DFT results

At the r2SCAN+rVV10 level, antipolar orthorhombic (Pbca) Hf0.5Zr0.5O2 with Al on 6.25% of the cation sites and compensating vacancies on 1.56% of the O sites (clamped to the polar phase's (111) plane at +3% biaxial strain, in its own lowest orientation, one quasi-random Hf15Zr15Al2O63 cell) shows an effective CN of O of 3.3 and an average bond distance of O to its bonded neighbors of 2.131 angstrom.

According to r2SCAN+rVV10, polar orthorhombic (Pca21) Hf0.5Zr0.5O2 with Ba on 6.25% of the cation sites and compensating vacancies on 3.12% of the O sites (stress-free, one quasi-random Hf15Zr15Ba2O62 cell) has an effective CN of O of 3.2 and an average bond distance of O to its bonded neighbors of 2.133 angstrom.

At the r2SCAN+rVV10 level, monoclinic P21/c Hf0.5Zr0.5O2 doped with 6.25% Si on the cation sites (clamped to the polar phase's (001) plane at +2% biaxial strain, in its own lowest orientation, one quasi-random Hf15Zr15Si2O64 cell) shows an effective CN of O of 3.1 and an average bond distance of O to its bonded neighbors of 2.079 angstrom.

At the r2SCAN+rVV10 level, P42/nmc tetragonal HfO2 containing 6.25% scandium and 6.25% niobium on the metal sites (stress-free, one quasi-random Hf28Sc2Nb2O64 cell) shows an effective CN of O of 3.2 and an average bond distance of O to its bonded neighbors of 2.118 angstrom.

At the r2SCAN+rVV10 level, P21/c ZrO2 co-doped with 6.25% Al and 6.25% Sc on the cation sublattice, charge-compensated by vacancies on 3.12% of O sites (stress-free, one quasi-random Zr28Al2Sc2O62 cell) shows an effective CN of O of 3.3 and an average bond distance of O to its bonded neighbors of 2.115 angstrom.

At the r2SCAN+rVV10 level, Al/F co-substituted polar orthorhombic Hf0.5Zr0.5O2, Al at 3.12% of the cation sublattice and F at 1.56% of the anion sublattice (stress-free, one quasi-random Zr16Hf15AlO63F cell) shows an effective CN of O of 3.4, an average bond distance of O to its bonded neighbors of 2.127 angstrom, an effective CN of F of 1.8 and an average bond distance of F to its bonded neighbors of 2.069 angstrom.

At the r2SCAN+rVV10 level, Hf0.5Zr0.5O2:V,N (P21/c monoclinic) with 6.25% cation-site V and 3.12% anion-site N (stress-free, one quasi-random Hf15Zr15V2O62N2 cell) shows an effective CN of O of 3.4, an average bond distance of O to its bonded neighbors of 2.124 angstrom, an effective CN of N of 1.0 and an average bond distance of N to its bonded neighbors of 1.617 angstrom.

According to r2SCAN+rVV10, polar orthorhombic (Pca21) HfO2 with Al on 6.25% of the cation sites and V on 6.25% of the cation sites (stress-free, one quasi-random Hf28Al2V2O64 cell) has an effective CN of O of 3.1 and an average bond distance of O to its bonded neighbors of 2.071 angstrom.

At the r2SCAN+rVV10 level, antipolar orthorhombic (Pbca) Hf0.5Zr0.5O2 with Ce on 6.25% of the cation sites (clamped to the polar phase's (111) plane at 0% biaxial strain, in its own lowest orientation, one quasi-random Hf15Zr15Ce2O64 cell) shows an effective CN of O of 3.4 and an average bond distance of O to its bonded neighbors of 2.149 angstrom.

According to r2SCAN+rVV10, wurtzite Zn0.67Mg0.33O with Sn on 2.08% of the cation sites and compensating vacancies on 2.08% of the cation sites (stress-free, one quasi-random Zn30Mg16SnO48 cell) has an effective CN of O of 3.9 and an average bond distance of O to its bonded neighbors of 1.969 angstrom.

According to r2SCAN+rVV10, Ta,N-codoped t-Hf0.5Zr0.5O2 (P42/nmc) with 3.12% Ta on the cation sublattice and 1.56% N on the anion sublattice (stress-free, one quasi-random Zr16Hf15TaO63N cell) has an effective CN of O of 3.3, an average bond distance of O to its bonded neighbors of 2.142 angstrom, an effective CN of N of 2.9 and an average bond distance of N to its bonded neighbors of 2.054 angstrom.

At the r2SCAN+rVV10 level, orthorhombic Pca2_1 HfO2 with Al and Ti on 12.5% and 6.25% of the cation sites and compensating V_O on 3.12% of the O sites (stress-free, one quasi-random Hf26Al4Ti2O62 cell) (remark: the polar phase is strongly distorted) shows an effective CN of O of 3.1 and an average bond distance of O to its bonded neighbors of 2.064 angstrom.

According to r2SCAN+rVV10, antipolar orthorhombic (Pbca) Hf0.5Zr0.5O2 with Y on 6.25% of the cation sites and compensating vacancies on 1.56% of the O sites (clamped to the polar phase's (111) plane at -3% biaxial strain, in its own lowest orientation, one quasi-random Hf15Zr15Y2O63 cell) has an effective CN of O of 3.4 and an average bond distance of O to its bonded neighbors of 2.120 angstrom.

At the r2SCAN+rVV10 level, O-deficient, Mg-doped monoclinic Hf0.5Zr0.5O2 (P21/c), 6.25% of cation sites holding Mg and 3.12% of O sites empty for charge neutrality (clamped to the polar phase's (001) plane at -2% biaxial strain, in its own lowest orientation, one quasi-random Hf15Zr15Mg2O62 cell) shows an effective CN of O of 3.4 and an average bond distance of O to its bonded neighbors of 2.108 angstrom.

According to r2SCAN+rVV10, antipolar orthorhombic (Pbca) HfO2 with Y on 12.5% of the cation sites, Si on 6.25% of the cation sites and compensating vacancies on 3.12% of the O sites (stress-free, one quasi-random Hf26Y4Si2O62 cell) has an effective CN of O of 3.1 and an average bond distance of O to its bonded neighbors of 2.082 angstrom.

According to r2SCAN+rVV10, tetragonal P42/nmc Hf0.5Zr0.5O2 with Sr substituting 6.25% of the cation sites and charge-compensating vacancies on 3.12% of the O sites (clamped to the polar phase's (001) plane at -2% biaxial strain, in its own lowest orientation, one quasi-random Hf15Zr15Sr2O62 cell) (remark: the tetragonal cell is distorted, and is tetragonal only on average) has an effective CN of O of 3.4 and an average bond distance of O to its bonded neighbors of 2.138 angstrom.

According to r2SCAN+rVV10, the antipolar Pbca polymorph of HfO2 co-substituted with yttrium (6.25% of metal sites) and silicon (3.12% of metal sites) and compensated by oxygen vacancies (1.56% of oxygen sites) (stress-free, one quasi-random Hf29Y2SiO63 cell) has an effective CN of O of 3.3 and an average bond distance of O to its bonded neighbors of 2.103 angstrom.

According to r2SCAN+rVV10, tetragonal Hf0.5Zr0.5O2:Sn (P42/nmc, Sn at 6.25% of cations) (stress-free, one quasi-random Hf15Zr15Sn2O64 cell) has an effective CN of O of 3.2 and an average bond distance of O to its bonded neighbors of 2.137 angstrom.

At the r2SCAN+rVV10 level, antipolar orthorhombic (Pbca) ZrO2 with Al on 12.5% of the cation sites, Ge on 6.25% of the cation sites and compensating vacancies on 3.12% of the O sites (stress-free, one quasi-random Zr26Al4Ge2O62 cell) shows an effective CN of O of 3.0 and an average bond distance of O to its bonded neighbors of 2.066 angstrom.

At the r2SCAN+rVV10 level, La-Ta co-doped m-ZrO2 (P21/c), 3.12 cat% La and 3.12 cat% Ta (stress-free, one quasi-random Zr30LaTaO64 cell) shows an effective CN of O of 3.4 and an average bond distance of O to its bonded neighbors of 2.143 angstrom.

According to r2SCAN+rVV10, tetragonal Hf0.5Zr0.5O2:Ge (P42/nmc, Ge at 6.25% of cations) (clamped to the polar phase's (111) plane at +1% biaxial strain, in its own lowest orientation, one quasi-random Hf15Zr15Ge2O64 cell) (remark: the tetragonal cell is distorted, and is tetragonal only on average) has an effective CN of O of 3.0 and an average bond distance of O to its bonded neighbors of 2.091 angstrom.

According to r2SCAN+rVV10, polar orthorhombic (Pca21) Hf0.5Zr0.5O2 with Sc on 6.25% of the cation sites and compensating vacancies on 1.56% of the O sites (clamped to the polar phase's (001) plane at -2% biaxial strain, in its own lowest orientation, one quasi-random Hf15Zr15Sc2O63 cell) has an effective CN of O of 3.4 and an average bond distance of O to its bonded neighbors of 2.132 angstrom.

According to r2SCAN+rVV10, Ca-doped monoclinic Hf0.5Zr0.5O2 (P21/c) with 3.12% of cation sites doped, charge-compensating O vacancies on 1.56% of O sites and uncompensated O vacancies on a further 3.12% (stress-free, one quasi-random Zr16Hf15CaO61 cell) has an effective CN of O of 3.4 and an average bond distance of O to its bonded neighbors of 2.133 angstrom.

At the r2SCAN+rVV10 level, vacancy-compensated Fe-doped Hf0.5Zr0.5O2 in the antipolar Pbca structure, 12.5% Fe on cation sites, 3.12% V_O on O sites (stress-free, one quasi-random Hf14Zr14Fe4O62 cell) shows an effective CN of O of 3.4 and an average bond distance of O to its bonded neighbors of 2.120 angstrom.

According to r2SCAN+rVV10, monoclinic P21/c Hf0.5Zr0.5O2 doped with 6.25% Ti on the cation sites (stress-free, one quasi-random Hf15Zr15Ti2O64 cell) has an effective CN of O of 3.4 and an average bond distance of O to its bonded neighbors of 2.124 angstrom.

According to r2SCAN+rVV10, O-deficient, Sc-doped monoclinic Hf0.5Zr0.5O2 (P21/c), 12.5% of cation sites holding Sc and 3.12% of O sites empty for charge neutrality (clamped to the polar phase's (001) plane at -2% biaxial strain, in its own lowest orientation, one quasi-random Hf14Zr14Sc4O62 cell) has an effective CN of O of 3.4 and an average bond distance of O to its bonded neighbors of 2.106 angstrom.

At the r2SCAN+rVV10 level, antipolar orthorhombic Pbca HfO2 with cation fractions of 3.12% gadolinium and 3.12% niobium (stress-free, one quasi-random Hf30GdNbO64 cell) shows an effective CN of O of 3.4 and an average bond distance of O to its bonded neighbors of 2.131 angstrom.

At the r2SCAN+rVV10 level, the antipolar Pbca polymorph of HfO2 co-substituted with yttrium (12.5% of metal sites) and germanium (6.25% of metal sites) and compensated by oxygen vacancies (3.12% of oxygen sites) (stress-free, one quasi-random Hf26Y4Ge2O62 cell) shows an effective CN of O of 3.2 and an average bond distance of O to its bonded neighbors of 2.106 angstrom.

According to r2SCAN+rVV10, monoclinic (P21/c) HfO2 with Lu on 12.5% of the cation sites and Ta on 12.5% of the cation sites (stress-free, one quasi-random Hf24Lu4Ta4O64 cell) has an effective CN of O of 3.4 and an average bond distance of O to its bonded neighbors of 2.122 angstrom.

At the r2SCAN+rVV10 level, Ti-substituted Pbca Hf0.5Zr0.5O2 (antipolar orthorhombic), Ti/(all cations) = 25% (stress-free, one quasi-random Hf12Zr12Ti8O64 cell) shows an effective CN of O of 3.4 and an average bond distance of O to its bonded neighbors of 2.100 angstrom.

According to r2SCAN+rVV10, P21/c ZrO2 co-doped with 3.12% La and 3.12% Ga on the cation sublattice, charge-compensated by vacancies on 1.56% of O sites (stress-free, one quasi-random Zr30LaGaO63 cell) has an effective CN of O of 3.4 and an average bond distance of O to its bonded neighbors of 2.138 angstrom.

According to r2SCAN+rVV10, tetragonal P42/nmc Hf0.5Zr0.5O2 with Pb substituting 3.12% of the cation sites and charge-compensating vacancies on 1.56% of the O sites (stress-free, one quasi-random Zr16Hf15PbO63 cell) has an effective CN of O of 3.3 and an average bond distance of O to its bonded neighbors of 2.142 angstrom.